Calculated properties

oxygen vacancy with incorporated sulfur near the interface between amorphous HfO2 and the amorphous InGaZn4O7 beneath it, 0.2 Å deep in a-HfO2, measured from interface 1; TASK (remark: one site in one model; one charge is only metastable; the passivant doesn't stay bonded at the defect; the defect moves or rebonds away from this site; includes a wider rearrangement of the stack; an unsure charge correction; its depth differs with its charge; the same calculation in HSE06 missed its lab check); transition level above valence band of amorphous InGaZn4O7 (+6/+5): 2.26 eV